Simulation summary

Q: What does collision-limit rate theory on PW6B95-D3(BJ)//ωB97X-D3(BJ) give for the gas-phase proton-transfer reaction GaF3 + N2H4 → Ga(NH2NH)F2 + HF (remark: the same calculation in ωB97M-V missed its lab check on rates; no saddle was found, and the real rate may be far lower; the pair may be trapped as a complex)?
A: The log10 rate constant (upper bound, cm3 molecule-1 s-1, 100 °C, high-P limit) is -13.8, the log10 rate constant (upper bound, cm3 molecule-1 s-1, 200 °C, high-P limit) is -12.8, the log10 rate constant (upper bound, cm3 molecule-1 s-1, 300 °C, high-P limit) is -12.2 and the log10 rate constant (upper bound, cm3 molecule-1 s-1, 400 °C, high-P limit) is -11.7.

Q: What does collision-limit rate theory on r2SCAN-D4//ωB97X-D3(BJ) give for the gas-phase ligand exchange CuCl + Al(N(CH3)2)3 → Cu(N(CH3)2) + Al(N(CH3)2)2Cl (remark: not checked against measurements; no saddle was found, and the real rate may be far lower; the pair may be trapped as a complex)?
A: The log10 rate constant (upper bound, cm3 molecule-1 s-1, 100 °C, high-P limit) is -14.1, the log10 rate constant (upper bound, cm3 molecule-1 s-1, 200 °C, high-P limit) is -12.7, the log10 rate constant (upper bound, cm3 molecule-1 s-1, 300 °C, high-P limit) is -11.8 and the log10 rate constant (upper bound, cm3 molecule-1 s-1, 400 °C, high-P limit) is -11.1.

Q: What does collision theory for hard spheres 5 Å across give for the gas-phase oxidative addition Ir(C2H4)Cp + H2 → IrH2(C2H4)Cp (remark: not checked against measurements; no saddle was found, and the real rate may be far lower; may be far slower at low pressure)?
A: The log10 rate constant (upper bound, cm3 molecule-1 s-1, 100 °C, high-P limit) is -8.8, the log10 rate constant (upper bound, cm3 molecule-1 s-1, 200 °C, high-P limit) is -8.8, the log10 rate constant (upper bound, cm3 molecule-1 s-1, 300 °C, high-P limit) is -8.7 and the log10 rate constant (upper bound, cm3 molecule-1 s-1, 400 °C, high-P limit) is -8.7.

Q: What does collision-limit rate theory on ωB97M-V//ωB97X-D3(BJ) give for the gas-phase ligand exchange CoCp2 + AlH3 → CoHCp + AlH2Cp (remark: not checked against measurements; no saddle was found, and the real rate may be far lower; needs a change of spin, so may be far slower)?
A: The log10 of an upper bound on the rate constant in cm³ molecule⁻¹ s⁻¹ (100 °C, quartet path, high-pressure limit) is -16.3, the log10 of an upper bound on the rate constant in cm³ molecule⁻¹ s⁻¹ (200 °C, quartet path, high-pressure limit) is -14.1, the log10 of an upper bound on the rate constant in cm³ molecule⁻¹ s⁻¹ (300 °C, quartet path, high-pressure limit) is -12.6 and the log10 of an upper bound on the rate constant in cm³ molecule⁻¹ s⁻¹ (400 °C, quartet path, high-pressure limit) is -11.6.

Q: What does collision-limit rate theory on PW6B95-D3(BJ)//ωB97X-D3(BJ) give for the gas-phase proton-transfer reaction CuCl + N2H4 → Cu(NH2NH) + HCl (remark: the same calculation in ωB97M-V missed its lab check on rates; no saddle was found, and the real rate may be far lower; the pair may be trapped as a complex)?
A: The log10 rate constant (upper bound, cm3 molecule-1 s-1, 100 °C, high-P limit) is -28.9, the log10 rate constant (upper bound, cm3 molecule-1 s-1, 200 °C, high-P limit) is -24.6, the log10 rate constant (upper bound, cm3 molecule-1 s-1, 300 °C, high-P limit) is -21.8 and the log10 rate constant (upper bound, cm3 molecule-1 s-1, 400 °C, high-P limit) is -19.9.

Q: What does collision-limit rate theory on PBE0-D3(BJ)//ωB97X-D3(BJ) give for the gas-phase protolysis ScCl3 + HN(CH3)2 → Sc(N(CH3)2)Cl2 + HCl (remark: the same calculation in ωB97M-V missed its lab check on rates; no saddle was found, and the real rate may be far lower; the pair may be trapped as a complex)?
A: The log10 rate constant (upper bound, cm3 molecule-1 s-1, 100 °C, high-P limit) is -21.2, the log10 rate constant (upper bound, cm3 molecule-1 s-1, 200 °C, high-P limit) is -18.8, the log10 rate constant (upper bound, cm3 molecule-1 s-1, 300 °C, high-P limit) is -17.3 and the log10 rate constant (upper bound, cm3 molecule-1 s-1, 400 °C, high-P limit) is -16.2.

Task: estimate the collision-limit rate theory on r2SCAN-D4//ωB97X-D3(BJ) result for the gas-phase protolysis CuCl + (CH3)2NNH2 → Cu(CH3N(CH3)NH) + HCl (remark: the same calculation in ωB97M-V missed its lab check on rates; no saddle was found, and the real rate may be far lower; the pair may be trapped as a complex).
Answer: log10 rate constant (upper bound, cm3 molecule-1 s-1, 100 °C, high-P limit) -21.3, log10 rate constant (upper bound, cm3 molecule-1 s-1, 200 °C, high-P limit) -18.8, log10 rate constant (upper bound, cm3 molecule-1 s-1, 300 °C, high-P limit) -17.2 and log10 rate constant (upper bound, cm3 molecule-1 s-1, 400 °C, high-P limit) -16.1

Q: What does collision-limit rate theory on r2SCAN-D4//ωB97X-D3(BJ) give for the gas-phase formation of YHCl2 and BH2Cl from YCl3 and BH3 via ligand exchange (remark: not checked against measurements; no saddle was found, and the real rate may be far lower; the pair may be trapped as a complex)?
A: The log10 rate constant (upper bound, cm3 molecule-1 s-1, 100 °C, high-P limit) is -26.7, the log10 rate constant (upper bound, cm3 molecule-1 s-1, 200 °C, high-P limit) is -22.7, the log10 rate constant (upper bound, cm3 molecule-1 s-1, 300 °C, high-P limit) is -20.0 and the log10 rate constant (upper bound, cm3 molecule-1 s-1, 400 °C, high-P limit) is -18.1.

Q: What does collision theory for hard spheres 5 Å across give for the gas-phase formation of RhI(CO)2 and AlClI2 from RhCl(CO)2 and AlI3 via ligand exchange (remark: not checked against measurements; no saddle was found, and the real rate may be far lower; the pair may be trapped as a complex)?
A: The log10 rate constant (upper bound, cm3 molecule-1 s-1, 100 °C, high-P limit) is -9.7, the log10 rate constant (upper bound, cm3 molecule-1 s-1, 200 °C, high-P limit) is -9.7, the log10 rate constant (upper bound, cm3 molecule-1 s-1, 300 °C, high-P limit) is -9.6 and the log10 rate constant (upper bound, cm3 molecule-1 s-1, 400 °C, high-P limit) is -9.6.

Q: What does collision-limit rate theory on PBE0-D3(BJ)//ωB97X-D3(BJ) give for the gas-phase ligand exchange ZrF4 + AlH(CH3)2 → ZrHF3 + Al(CH3)2F (remark: not checked against measurements; no saddle was found, and the real rate may be far lower; the pair may be trapped as a complex)?
A: The log10 rate constant (upper bound, cm3 molecule-1 s-1, 100 °C, high-P limit) is -12.5, the log10 rate constant (upper bound, cm3 molecule-1 s-1, 200 °C, high-P limit) is -11.7, the log10 rate constant (upper bound, cm3 molecule-1 s-1, 300 °C, high-P limit) is -11.1 and the log10 rate constant (upper bound, cm3 molecule-1 s-1, 400 °C, high-P limit) is -10.7.

Task: estimate the collision theory for hard spheres 5 Å across result for the abstraction VOCl3(g) + SiH3(g) → VOCl2(g) + SiH3Cl(g) (remark: not checked against measurements; no saddle was found, and the real rate may be far lower; one step's saddle wasn't found in DFT).
Answer: log10 rate constant (upper bound, cm3 molecule-1 s-1, 100 °C, high-P limit) -9.4, log10 rate constant (upper bound, cm3 molecule-1 s-1, 200 °C, high-P limit) -9.3, log10 rate constant (upper bound, cm3 molecule-1 s-1, 300 °C, high-P limit) -9.3 and log10 rate constant (upper bound, cm3 molecule-1 s-1, 400 °C, high-P limit) -9.2

Q: What does collision theory for hard spheres 5 Å across give for the gas-phase ligand exchange RhCl(CO)2 + Zn(C2H5)2 → Rh(C2H5)(CO)2 + Zn(C2H5)Cl (remark: not checked against measurements; no saddle was found, and the real rate may be far lower; one step's saddle wasn't found in DFT)?
A: The log10 rate constant (upper bound, cm3 molecule-1 s-1, 100 °C, high-P limit) is -9.6, the log10 rate constant (upper bound, cm3 molecule-1 s-1, 200 °C, high-P limit) is -9.5, the log10 rate constant (upper bound, cm3 molecule-1 s-1, 300 °C, high-P limit) is -9.5 and the log10 rate constant (upper bound, cm3 molecule-1 s-1, 400 °C, high-P limit) is -9.5.

Q: What does collision theory for hard spheres 5 Å across give for the gas-phase insertion IrCl(CO)3 + SiCl2 → Ir(SiCl3)(CO)3 (remark: not checked against measurements; no saddle was found, and the real rate may be far lower; may be far slower at low pressure)?
A: The log10 rate constant (upper bound, cm3 molecule-1 s-1, 100 °C, high-P limit) is -9.6, the log10 rate constant (upper bound, cm3 molecule-1 s-1, 200 °C, high-P limit) is -9.5, the log10 rate constant (upper bound, cm3 molecule-1 s-1, 300 °C, high-P limit) is -9.5 and the log10 rate constant (upper bound, cm3 molecule-1 s-1, 400 °C, high-P limit) is -9.5.

Task: estimate the collision-limit rate theory on PBE0-D3(BJ)//ωB97X-D3(BJ) result for the gas-phase formation of TiF3I and AlFI2 from TiF4 and AlI3 via ligand exchange (remark: not checked against measurements; no saddle was found, and the real rate may be far lower).
Answer: log10 rate constant (upper bound, cm3 molecule-1 s-1, 100 °C, high-P limit) -10.3, log10 rate constant (upper bound, cm3 molecule-1 s-1, 200 °C, high-P limit) -10.0, log10 rate constant (upper bound, cm3 molecule-1 s-1, 300 °C, high-P limit) -9.8 and log10 rate constant (upper bound, cm3 molecule-1 s-1, 400 °C, high-P limit) -9.7

Task: estimate the collision-limit rate theory on PBE0-D3(BJ)//ωB97X-D3(BJ) result for the gas-phase insertion HfCl4 + SiCl2 → Hf(SiCl3)Cl3 (remark: the same calculation in ωB97M-V missed its lab check on rates; no saddle was found, and the real rate may be far lower; may be far slower at low pressure; the bond is only partly broken in the product).
Answer: log10 rate constant (upper bound, cm3 molecule-1 s-1, 100 °C, high-P limit) -9.6, log10 rate constant (upper bound, cm3 molecule-1 s-1, 200 °C, high-P limit) -9.6, log10 rate constant (upper bound, cm3 molecule-1 s-1, 300 °C, high-P limit) -9.9 and log10 rate constant (upper bound, cm3 molecule-1 s-1, 400 °C, high-P limit) -10.4

Task: estimate the collision-limit rate theory on PW6B95-D3(BJ)//ωB97X-D3(BJ) result for the gas-phase insertion ScCl3 + SiF2 → Sc(SiClF2)Cl2 (remark: the same calculation in ωB97M-V missed its lab check on rates; no saddle was found, and the real rate may be far lower; one step's saddle wasn't found in DFT; may be far slower at low pressure; the bond is only partly broken in the product).
Answer: log10 rate constant (upper bound, cm3 molecule-1 s-1, 100 °C, high-P limit) -9.5, log10 rate constant (upper bound, cm3 molecule-1 s-1, 200 °C, high-P limit) -9.4, log10 rate constant (upper bound, cm3 molecule-1 s-1, 300 °C, high-P limit) -9.4 and log10 rate constant (upper bound, cm3 molecule-1 s-1, 400 °C, high-P limit) -9.4